Within PET-OMat-S (machine-learned potential), InPt4Sc5 (space group P4/mmm, No. 123) is found to have a minimum optical phonon frequency ω_min at the Γ point (imaginary modes negative) of 38.71 cm^-1.